Simulation summary

## gas-phase dissociative electron attachment e⁻ + RuCpH(CO) → RuCpH⁻ + CO
CCSD(T)//ωB97X-D3(BJ) results
remark: not checked against measurements; some of this molecule's thresholds have a large triples correction; a ground state's spin is unsure
thermochemical threshold E<sub>th</sub>(0 K): 1.57 eV

## gas-phase dissociative electron attachment e⁻ + Pt(MeCp)Me2(NH2) → Pt(MeCp)Me2⁻ + NH2
ωB97M-V//ωB97X-D3(BJ) results
remark: not checked against measurements
thermochemical threshold E<sub>th</sub>(0 K): 0.51 eV

## gas-phase dissociative ionization e⁻ + Zr(OMe)4(SMe2) → Zr(OMe)4 + Me2S⁺ + 2 e⁻
PBE0-D3(BJ)//ωB97X-D3(BJ) results
remark: not checked against measurements
thermochemical threshold E<sub>th</sub>(0 K): 8.82 eV

## process e⁻ + SbCl<sub>2</sub>(NiPr<sub>2</sub>) → SbCl<sub>2</sub> + NiPr<sub>2</sub>⁻ (dissociative attachment, gas phase)
PBE0-D3(BJ)//ωB97X-D3(BJ) results
remark: not checked against measurements
thermochemical threshold E<sub>th</sub>(0 K): 1.67 eV

## gas-phase dissociative electron attachment e⁻ + CrO2(OEt)2 → CrO2(OEt) + OEt⁻
PBE0-D3(BJ)//ωB97X-D3(BJ) results
remark: not checked against measurements; the double hybrid and the other functionals disagree
thermochemical threshold E<sub>th</sub>(0 K): 1.37 eV

## gas-phase dissociative ionization e⁻ + YCp2(SiH3) → YCp2⁺ + SiH3 + 2 e⁻
r²SCAN-D4//ωB97X-D3(BJ) results
remark: not checked against measurements
thermochemical threshold E<sub>th</sub>(0 K): 7.43 eV

## the gas-phase dissociative ionization e⁻ + Cu(acac)(thf) → Cu(acac) + THF⁺ + 2 e⁻, acac: acetylacetonato, thf: tetrahydrofuran
ωB97M-V//ωB97X-D3(BJ) results
remark: not checked against measurements
thermochemical threshold E<sub>th</sub>(0 K): 10.10 eV

## gas-phase ion-pair formation e⁻ + Mn(OH)(acac) → Mn(acac)⁺ + OH⁻ + e⁻, acac: acetylacetonato
r²SCAN-D4//ωB97X-D3(BJ) results
remark: not checked against measurements
thermochemical threshold E<sub>th</sub>(0 K): 8.92 eV

## gas-phase dissociative ionization e⁻ + MnCp(CO)2(N2) → MnCp(CO)(N2)⁺ + CO + 2 e⁻
ωB97M-V//ωB97X-D3(BJ) results
remark: far from the other functionals; a ground state's spin is unsure
thermochemical threshold E<sub>th</sub>(0 K): 7.60 eV

## gas-phase dissociative ionization e⁻ + CrO2Et2 → CrO2Et + C2H5⁺ + 2 e⁻
r²SCAN-D4//ωB97X-D3(BJ) results
remark: not checked against measurements; the double hybrid and the other functionals disagree
thermochemical threshold E<sub>th</sub>(0 K): 10.25 eV

## the gas-phase dissociative ionization e⁻ + WCl5(OtBu) → WCl4(OtBu) + Cl⁺ + 2 e⁻
PBE0-D3(BJ)//ωB97X-D3(BJ) results
remark: not checked against measurements
thermochemical threshold E<sub>th</sub>(0 K): 15.32 eV

## gas-phase dissociative ionization e⁻ + TeH(OtBu) → TeH⁺ + OtBu + 2 e⁻
ωB97M-V//ωB97X-D3(BJ) results
remark: not checked against measurements
thermochemical threshold E<sub>th</sub>(0 K): 11.10 eV

## gas-phase dissociative electron attachment e⁻ + BBr3(NHMe2) → BBr2(NHMe2) + Br⁻
PBE0-D3(BJ)//ωB97X-D3(BJ) results
remark: not checked against measurements
thermochemical threshold E<sub>th</sub>(0 K): 0.79 eV

## gas-phase ion-pair formation e⁻ + ZrCl(NMe2)2 → ZrCl(NMe2)⁻ + NMe2⁺ (rearranged) + e⁻
r²SCAN-D4//ωB97X-D3(BJ) results
remark: not checked against measurements
thermochemical threshold E<sub>th</sub>(0 K): 9.11 eV

## the gas-phase dissociative ionization e⁻ + SiMe3(NMe2) → SiMe3 + NMe2⁺ (rearranged) + 2 e⁻
PBE0-D3(BJ)//ωB97X-D3(BJ) results
remark: not checked against measurements
thermochemical threshold E<sub>th</sub>(0 K): 9.72 eV

## gas-phase dissociative ionization e⁻ + HfCp(OH)2 → HfCp(OH) + OH⁺ + 2 e⁻
CCSD(T)//ωB97X-D3(BJ) results
remark: not checked against measurements
thermochemical threshold E<sub>th</sub>(0 K): 18.45 eV

## gas-phase dissociative electron attachment e⁻ + In(OH)(Me-amd)2 → In(OH)(Me-amd) + Me-amd⁻, Me-amd: N,N'-dimethylacetamidinato
r²SCAN-D4//ωB97X-D3(BJ) results
remark: not checked against measurements
thermochemical threshold E<sub>th</sub>(0 K): 1.45 eV

## the gas-phase dissociative electron attachment e⁻ + B(NH2)(NHtBu)2 → B(NHtBu)2 + NH2⁻
PBE0-D3(BJ)//ωB97X-D3(BJ) results
remark: not checked against measurements
thermochemical threshold E<sub>th</sub>(0 K): 4.44 eV

## gas-phase ion-pair formation e⁻ + Cu(nacnac)(OH2) → Cu(OH2)⁻ (as loosely held pieces) + nacnac⁺ (rearranged) + e⁻, nacnac: N,N'-dimethyl-2,4-pentanediiminato
ωB97M-V//ωB97X-D3(BJ) results
remark: not checked against measurements
thermochemical threshold E<sub>th</sub>(0 K): 6.71 eV

## the gas-phase dissociative electron attachment e⁻ + Ni(OH)(iPr-amd) → Ni(iPr-amd)⁻ (rearranged) + OH, iPr-amd: N,N'-diisopropylacetamidinato
ωB97M-V//ωB97X-D3(BJ) results
remark: not checked against measurements; spin-contaminated; lacks the spin-orbit correction
thermochemical threshold E<sub>th</sub>(0 K): 3.43 eV

## gas-phase dissociative ionization e⁻ + Co(iPr-amd)2 → Co(iPr-amd) + iPr-amd⁺ (rearranged) + 2 e⁻, iPr-amd: N,N'-diisopropylacetamidinato
B2GP-PLYP-D3(BJ)//ωB97X-D3(BJ) results
remark: not checked against measurements; spin-contaminated; an electronic state is unsure
thermochemical threshold E<sub>th</sub>(0 K): 10.18 eV

## the gas-phase dissociative ionization e⁻ + GeCl3(NCO) → GeCl3 + NCO⁺ + 2 e⁻
CCSD(T)//ωB97X-D3(BJ) results
remark: not checked against measurements
thermochemical threshold E<sub>th</sub>(0 K): 15.70 eV

## gas-phase dissociative ionization e⁻ + Hf(SiCl3)(NMe2)3 → Hf(NMe2)3⁺ + SiCl3 + 2 e⁻
B2GP-PLYP-D3(BJ)//ωB97X-D3(BJ) results
remark: not checked against measurements
thermochemical threshold E<sub>th</sub>(0 K): 8.86 eV

## gas-phase dissociative electron attachment e⁻ + RhCp(C2H4) → Rh(C2H4) + Cp⁻
CCSD(T)//ωB97X-D3(BJ) results
remark: not checked against measurements; some of this molecule's thresholds have a large triples correction
thermochemical threshold E<sub>th</sub>(0 K): 1.72 eV

## the gas-phase dissociative electron attachment e⁻ + S(NEtMe)2 → S(NEtMe)⁻ + NEtMe
PBE0-D3(BJ)//ωB97X-D3(BJ) results
remark: not checked against measurements
thermochemical threshold E<sub>th</sub>(0 K): 0.83 eV

## gas-phase dissociative ionization e⁻ + GeCl3(OMe) → GeCl2(OMe)⁺ + Cl + 2 e⁻
CCSD(T)//ωB97X-D3(BJ) results
remark: not checked against measurements
thermochemical threshold E<sub>th</sub>(0 K): 11.89 eV

## the gas-phase dissociative ionization e⁻ + Co(CO)(NO)(thf) → Co(CO)(NO)⁺ + THF + 2 e⁻, thf: tetrahydrofuran
PBE0-D3(BJ)//ωB97X-D3(BJ) results
remark: not checked against measurements
thermochemical threshold E<sub>th</sub>(0 K): 8.45 eV

## formation of [YCl<sub>2</sub>]⁻ together with rearranged [NiPr<sub>2</sub>]⁺ by electron impact on YCl<sub>2</sub>(NiPr<sub>2</sub>)(g)
B2GP-PLYP-D3(BJ)//ωB97X-D3(BJ) results
remark: not checked against measurements
thermochemical threshold E<sub>th</sub>(0 K): 7.05 eV

## the gas-phase dissociative ionization e⁻ + P(NMe2)3 → P(NMe2)2 + NMe2⁺ (rearranged) + 2 e⁻
CCSD(T)//ωB97X-D3(BJ) results
remark: not checked against measurements
thermochemical threshold E<sub>th</sub>(0 K): 8.75 eV

## gas-phase dissociative ionization e⁻ + TeMe(OSiMe3) → Te(OSiMe3)⁺ + CH3 + 2 e⁻
r²SCAN-D4//ωB97X-D3(BJ) results
remark: not checked against measurements
thermochemical threshold E<sub>th</sub>(0 K): 9.81 eV

## gas-phase ion-pair formation e⁻ + InCp3 → InCp2⁺ (rearranged) + Cp⁻ + e⁻
B2GP-PLYP-D3(BJ)//ωB97X-D3(BJ) results
remark: not checked against measurements
thermochemical threshold E<sub>th</sub>(0 K): 6.58 eV

## the gas-phase ion-pair formation e⁻ + CrO2(NEtMe)2 → CrO(NEtMe)2⁺ + O⁻ + e⁻
r²SCAN-D4//ωB97X-D3(BJ) results
remark: not checked against measurements; the double hybrid and the other functionals disagree
thermochemical threshold E<sub>th</sub>(0 K): 10.85 eV